Q: What does r2SCAN+rVV10 give for a parallel bilayer of SnS2 on ZrS2 with its upper layer shifted 7/12 of the cell's long diagonal from AbC CaB stacking (sites lettered from the bottom, anions in capitals, strained to a common lattice, AbC AbC is at 1/3) (remark: not checked against measurements)?
A: The stacking energy relative to AbC AbC is 18.55 meV per unit cell, the vertical separation between the closest atomic planes of neighboring layers is 3.151 angstrom and the electrostatic potential offset between vacuum plateaus (top minus bottom) is -17.9 mV.

Task: estimate the ωB97M-V/SMD//B3LYP-D4 with no outer waters result for [Al(OH)(H$_{2}$O)$_{5}$]²⁺ dissolved in water (octahedral, S = 0).
Answer: partial charge on Al from IAO population analysis 1.54 e, average net charge per water ligand from IAO population analysis 0.22 e, net IAO charge on coordinated hydroxide -0.62 e and IAO charge on the most positive H 0.454 e

Task: estimate the harmonic transition-state theory on r2SCAN+rVV10//rev-vdW-DF2 result for HCl* + O* → OH* + Cl* on Mo(111) (remark: the same calculation in rev-vdW-DF2 missed its lab check on barriers; no saddle, as the path falls straight to the products; a reactant or product has no intact minimum).
Answer: log10 of the reverse rate coefficient in s⁻¹ per surface site at 300 °C, for unit coverages of the reacting species -2.7

Task: estimate the a collision-limit estimate on ωB97M-V//PBE0-D3(BJ) result for the gas-phase reaction [InCl2(OtBu)]2 → 2 InCl2(OtBu) (remark: not checked against measurements).
Answer: log10 of an upper bound on the high-pressure rate constant in s⁻¹ at 200 °C -8.5, log10 of an upper bound on the high-pressure rate constant in s⁻¹ at 300 °C -3.4 and log10 of an upper bound on the high-pressure rate constant in s⁻¹ at 400 °C 0.2

Task: estimate the optB88-vdW on rev-vdW-DF2 geometries result for an ordered monolayer of the phosphonic acid C8H19O3P (R-PO(OH)2 → RPO3H* + ½ H2, R = octyl) on (100) face of bare copper (remark: not checked against measurements; a small difference, which magnifies errors; at one density or more, a proton has passed between the heads, so the equation gives their average form).
Answer: energy change per molecule added on taking the packing density from 4.51 to 5.26 per nm² (negative if energy is released) -2.4 eV

Task: estimate the optB88-vdW//rev-vdW-DF2 result for CH$_{2}$C(C)CCH(a) → CH$_{2}$CC(a) + CHC(a) on the (110) face of CsCl-prototype RuSi terminated by both Ru and Si (remark: not checked against measurements).
Answer: surface reaction energy ΔE, each adsorbate in its own cell 0.25 eV

Q: What does HSE06 + Boltzmann transport with a constant relaxation time give for Nb2Te3 (space group C2/m) (r2SCAN structure, axes b < c < a) (remark: the same calculation in r2SCAN missed its lab check on Hall coefficients for a constant mean free path; without dispersion, so weakly bound layers or chains may lie too far apart; the mean Hall coefficient's sign depends on the scattering that is assumed; so anisotropic that a polycrystal's value can lie far from the mean)?
A: The orientation-averaged normal Hall coefficient at 295 K (low field, negative for n-type conduction) is -15.3 ×10⁻¹⁰ m³/C.

Task: estimate the PW6B95-D3(BJ)//ωB97X-D3(BJ) result for the reactant complex of the gas-phase ligand exchange RhCl(CO)2 + Al(N(CH3)2)3 → Rh(N(CH3)2)(CO)2 + Al(N(CH3)2)2Cl (singlet) (remark: not checked against measurements).
Answer: relative enthalpy at 298 K (vs. separated reactants) -159.6 kJ/mol

Task: estimate the r2SCAN+rVV10 result for PMe3 adsorbed on α-cristobalite SiO2(101) with 4.9 single silanols per nm² (0.61 intact molecules per nm²).
Answer: slab deformation energy 0.15 eV, deformation energy of the adsorbate 0.03 eV, interaction term of the adsorption energy, with adsorbate and surface in their deformed geometries -0.87 eV and non-local dispersion part of the adsorption energy -0.23 eV

Task: estimate the RPBE//rev-vdW-DF2 result for the reaction N(CH3)3* → CH3N(CH2)CH3* + H* on Al-terminated γ-TiAl(110) (remark: not checked against measurements).
Answer: surface reaction energy ΔE, each adsorbate in its own cell 0.24 eV

Task: estimate the r2SCAN on r2SCAN+rVV10 geometries result for 2H-stacked MoSe$_{2}$ (P63/mmc) in which arsenic substitutes for 2.08% of the selenium atoms (impurity density 6.7×10²⁰ cm⁻³) (bulk layered structure, periodically repeated neutral impurities, r2SCAN+rVV10 lattice of the pure host, spin-orbit coupling not included) (remark: the same calculation in HSE06 missed its lab check).
Answer: conductivity effective mass of the undoped host with the same number of holes in the rigid-band model 1.00 m_e and rigid-band unscreened plasma energy of the pristine host at equal hole density 0.963 eV

Task: estimate the DFT (r2SCAN) result for an O atom (bonded to 2 In and 1 Ga; 3.03 Å from the defect) at interstitial H (charge +1; as a hydroxyl; nearest metals Ga at 2.5 Å, In at 2.6 Å, In at 2.6 Å, In at 2.9 Å and In at 2.9 Å) in a-In-Ga-O (cation ratio In:Ga = 1:2) (remark: such values missed their lab check; a learned potential made the glass; includes a lasting rearrangement of the glass).
Answer: ¹⁷O NMR quadrupolar coupling parameter C_Q 4.75 MHz and electric field gradient asymmetry parameter 0.54

Task: estimate the a mean-field microkinetic model on r2SCAN+rVV10//rev-vdW-DF2 (worse than guessing on published processes) result for thermal ALD of Ir on Ir(111) from Ir(MeCp)(chd), then HI, then H2 (doses: 10 Pa for 2 s then 100 Pa for 10 s then 100 Pa for 10 s, with 5 s purges, chd: 1,3-cyclohexadiene) (remark: this model missed its lab check; the model has no sink for the precursor's carbon, so any that stays limits growth; no sign that the precursor is stable).
Answer: top of the ALD temperature window over a 50 to 400 °C sweep 400 °C

Q: What does transition-state theory with Eckart tunneling on PBE0-D3(BJ)//ωB97X-D3(BJ) give for the gas-phase protolysis NbF5 + CH3CH(CH3)OH → Nb(CH3CH(CH3)O)F4 + HF (remark: the same calculation in ωB97M-V missed its lab check on rates; overstated, as the saddle lies below the reactants)?
A: The log₁₀[k$_{∞}$(100 °C)/(cm³ molec⁻¹ s⁻¹)] is -14.2, the log₁₀[k$_{∞}$(200 °C)/(cm³ molec⁻¹ s⁻¹)] is -14.4, the log₁₀[k$_{∞}$(300 °C)/(cm³ molec⁻¹ s⁻¹)] is -14.5 and the log₁₀[k$_{∞}$(400 °C)/(cm³ molec⁻¹ s⁻¹)] is -14.5.

Task: estimate the PBEsol ΔSCF on r2SCAN+rVV10 geometries result for an N atom (bonded to 2 C) of gaseous methyl isocyanide (CNMe) (isolated molecular species).
Answer: E$_{B}$(N 1s) (E$_{vac}$ = 0, calibrated to one experimental line) 406.75 eV and E$_{B}$(N 1s) − E$_{B}$(N 1s of N bonded to 3 H in gas-phase NH$_{3}$) 1.23 eV

Task: estimate the PBE0-D3(BJ) result for the gas-phase reaction WO2Br2 + H2 → WO2HBr + HBr (remark: not checked against measurements).
Answer: one-step barrier height in enthalpy at 298 K with respect to the free reactants 136.5 kJ/mol and entropy of activation at 298 K and 1 bar (elementary step, from separated reactants) -108 J/(mol K)

Q: What does rev-vdW-DF2 give for the reaction Al(iPr-amd)I* → Al(iPr-amd)* + I* on Al/Ni-terminated NiAl(110) (iPr-amd: N,N'-diisopropylacetamidinate) (remark: this method missed its lab check; a bond is so stretched that an adsorbate may be little more than its pieces)?
A: The forward activation barrier from the adsorbed reactant is 0.18 eV.

Q: What does RPBE//r2SCAN+rVV10 give for the reaction CH3* + H* → CH4(g) (recombinative desorption) at two neighbouring top atoms (Ga-CH3 and Ga-H) on +1.5% in-plane-strained GaN(0001) surface covered with H apart from the reacting site (H-covered to 0.75 monolayer, 1.08 nm² periodic surface cell) (remark: not checked against measurements)?
A: The reaction energy to the separated products is 1.43 eV, the ΔE$_{rxn}$ (adsorbed products, before desorption) is 1.58 eV and the desorption energy of the gaseous product is -0.16 eV.

Q: What does r2SCAN+rVV10 give for initially bare Si0.5Ge0.5(100), with buckled dimers (p(2×2)), after adsorbing 6.5 HF per nm² (surface area of 1.23 nm² per cell) (remark: a rebuilt layer, which a real surface needn't reach; from a provisional projection; one random arrangement of the alloy)?
A: The mean Si–Si back-bond ICOHP before modification (intact bonds, lifted surface Si bonded to 3 added F) is -5.91 eV and the average ICOHP of the intact back bonds to Si after modification, for a lifted surface Si atom bonded to 3 added F is -6.32 eV.

Q: What does DFT (PBEsol) give for a vacancy on the Si sublattice of Si (charge state +2) (remark: from a small supercell, whose images affect the defect strongly; a lower structure may have been missed; this charge state may not be the stable one)?
A: The vacancy–Si distance (4 nearest Si atoms) is 2.39 angstrom.

Task: estimate the PBEsol on HSE06 geometries result for an O vacancy with added NH (charge 0; 1.2 Å into the amorphous InGaZn4O7 from the interface; nearest its centre are H at 0.5 Å, N at 0.5 Å and Ga at 2.0 Å) in a stack of amorphous InGaZn$_{4}$O$_{7}$ capped with amorphous HfO$_{2}$ (remark: atoms' shifts narrowly missed their lab check; one small model of the interface).
Answer: initial-state Ga 2p XPS shift produced by the defect at a single atomic site 2.0 Å from its center 0.00 eV, initial-state Zn 2p XPS shift produced by the defect at a single atomic site 2.1 Å from its center 0.00 eV, initial-state Hf 4f XPS shift produced by the defect at a single atomic site 2.3 Å from its center -0.03 eV, initial-state O 1s XPS shift produced by the defect at a single atomic site 2.6 Å from its center 0.01 eV, initial-state Zn 2p XPS shift produced by the defect at a single atomic site 2.7 Å from its center 0.14 eV and initial-state O 1s XPS shift produced by the defect at a single atomic site 2.8 Å from its center -0.08 eV

Q: What does RPBE//rev-vdW-DF2 give for Ni12P5 (space group I4/m) (remark: not checked against measurements; has imaginary modes)?
A: The E$_{f}$ (from solid Ni and black phosphorus) is -0.46 eV atom⁻¹.

Task: estimate the LAK with a full core hole on r2SCAN geometries result for an O atom (neighbours Zn at 1.92 Å (which has 4 O), In at 2.08 Å (5 O), In at 2.08 Å (5 O); 3.91 Å from the defect) at an O vacancy (charge 0; the missing O was bonded to 2 In and 2 Zn; nearest metals In at 1.4 Å, Zn at 1.8 Å, In at 2.4 Å, Zn at 2.8 Å and In at 3.8 Å) in amorphous-phase InGaZnO$_{4}$ (smeared by 1 eV, energy axis anchored to the peak position measured for ZnO) (remark: such values missed their lab check; a learned potential made the glass).
Answer: rising-edge energy at 0.25 Mb in the O K-edge absorption spectrum 531.25 eV, absorption-weighted mean photon energy ⟨E⟩ at the O K edge from 528 to 548 eV 538.31 eV, energy of the 1st of 3 peaks in the oxygen K-edge X-ray absorption spectrum 533.0 eV, E$_{peak}$ (O K-edge XAS, 2nd of 3 peaks) 535.0 eV and O K-edge absorption peak energy (3rd of 3 peaks) 539.7 eV

Q: What does r2SCAN-D4//ωB97X-D3(BJ) give for the gas-phase dissociative ionization e⁻ + IrCp(C2H4)(CO) → IrCp(C2H4)⁺ + CO + 2 e⁻ (remark: not checked against measurements)?
A: The 0 K thermochemical threshold energy is 9.73 eV.